First-principles data

Compound, Symmetry, Case, Theory, Remark, Result, expt.
ZrWSi (zirconium tungsten silicide), Ima2, -, RPBE, -, enthalpy of formation -0.4 eV/atom, -
cubic perovskite KZnF3, Pm-3m, -1.6% [001] uniaxial strain, DFT-r2SCAN, without LO-TO splitting, highest-frequency Γ mode without LO–TO splitting 469 cm-1, "unstrained KZnF3 (cubic perovskite, Pm-3m): highest zone-centre phonon = 440 cm⁻¹ (highest of three infrared-active f1u modes, infrared absorption)"
Mo2V2S7Se, Pm, -2% uniaxial strain along [001], DFT (LDA), -, net magnetic moment μ 0.0 μ_B/atom, -
BaPbSn2O6 (barium lead tin oxide), P4/mmm, -, DFT-r2SCAN, -, electron band mass 0.25 m_e, -
Pd3Bi2AlI2 (palladium bismuth aluminum iodide), I-4m2, under 3 GPa pressure, PBE+D3(BJ), -, volume 23 A^3/atom, -
ordered LiTa0.5Nb0.5O3, C2, +2% isotropic strain within the (100) plane, DFT-PBEsol, -, volume 12 A^3/atom, -
Cr3NiBi4 intermetallic, P-3m1, -, SevenNet-l3i5 (machine-learned potential), -, compression modulus 60 GPa, -
ordered Sn0.5Si0.5Se2, C2, -1.5% isotropic strain within the (010) plane, DFT-PBEsol, -, longest center-to-vertex distance in the Si coordination polyhedron 2.298 angstrom; strain perpendicular to the (010) plane 1.102 %, -
SnHfSiO6, P2, -1.5% [010] uniaxial strain, PET-OMAD-S (machine-learned potential), -, strain energy E_s 0.509 meV per atom; uniaxial stress (tension positive) -0.542 GPa, -
ordered Sn0.5Ge0.5Sb2S4, P1, -, DFT-PBE, doubtful, electron band mass 0.41 m_e, -
Pb3S2Te, Cmcm, -, PET-OMat-S (machine-learned potential), -, highest phonon frequency at q = 0 for the cell used in the calculation 181.2 cm-1; energy relative to the I4/mmm ordering -1.966 meV per atom, -
shandite-type Rh3Pb2S2, -, -1% isotropic strain within the (0001) plane, DFT-PBEsol, -, D(E) averaged from about 0.2 eV below to about 0.2 eV above E_F 0.501 states/eV per atom; strain energy E_s 2.437 meV per atom; mean in-plane stress (negative in compression) -2.190 GPa, -